Simulation summary

formula	space group	method	remark	magnetic moment per atom [μB/atom]
KLaSe$_4$Si	P2$_1$, No. 4	r2SCAN+rVV10	-	0.00
Ac2Ir2I	P6_3/mmc	r2SCAN+rVV10	-	0.00
Be$_2$Cu$_3$Pd	P4/mmm, No. 123	r2SCAN meta-GGA	-	0.00
NbRhGe	Pnma	r2SCAN meta-GGA	-	0.00
Bi$_3$ClO$_2$S$_2$	I4mm, No. 107	r2SCAN+rVV10	-	0.00
Y2SiI2	R-3m	rev-vdW-DF2	-	0.00
NaNbTe2	P-6m2	r2SCAN+rVV10	-	0.00
bismuth thiobromide (BiSBr)	P3m1, No. 156	r2SCAN+rVV10	-	0.00
AsBi$_4$KNi$_3$	P6/mmm, No. 191	r2SCAN meta-GGA	-	0.03
H$_2$NiRh	P4/nmm, No. 129	r2SCAN meta-GGA	-	0.14
TaO2I2	I4/mmm	DFT (PBE)	-	0.00
KNi$_3$Sn$_5$	P6/mmm, No. 191	DFT (PBE)	-	0.00
BaClN$_3$	P2$_1$/m, No. 11	HSE06 hybrid DFT	-	0.00
GaRuY$_5$	C2, No. 5	r2SCAN meta-GGA	-	0.05
Al$_2$LiY	Fm$\bar{3}$m, No. 225	r2SCAN meta-GGA	-	0.00
niobium oxydibromide (NbOBr$_2$)	P$\bar{1}$, No. 2	r2SCAN+D4	-	0.00
NO$_4$PW	Cmc2$_1$, No. 36	DFT (PBEsol)	-	0.00
Br$_2$GaH$_4$N	P1, No. 1	r2SCAN meta-GGA	-	0.00
CdSbSe	R$\bar{3}$m, No. 166	r2SCAN+rVV10	-	0.00
Cd$_2$P$_4$SiSn	I$\bar{4}$, No. 82	r2SCAN+rVV10	-	0.00
Ge$_2$WZr$_2$	P4/mbm, No. 127	r2SCAN meta-GGA	-	0.00
BrIIn$_2$	Amm2, No. 38	r2SCAN+rVV10	-	0.00
LaNiSi	I4$_1$md, No. 109	r2SCAN+rVV10	-	0.00
BrFNbO	Imm2, No. 44	r2SCAN+rVV10	-	0.00
Li$_5$Na$_3$O$_8$Si$_2$	I4$_1$, No. 80	r2SCAN meta-GGA	-	0.00
Au$_2$CdCs$_2$	Immm, No. 71	r2SCAN meta-GGA	-	0.00
B$_2$F$_2$O$_7$P$_2$	P1, No. 1	r2SCAN meta-GGA	-	0.00
CaMgPd	Pnma, No. 62	r2SCAN meta-GGA	-	0.00
BC$_2$Ti$_3$	R$\bar{3}$m, No. 166	r2SCAN meta-GGA	the magnetic order is undecided	0.00
AgAsS$_2$	Cc, No. 9	r2SCAN meta-GGA	-	0.00
Cs$_2$P$_3$	Fmmm, No. 69	r2SCAN meta-GGA	-	0.00
BiCa	P6$_3$/mmc, No. 194	r2SCAN meta-GGA	-	0.00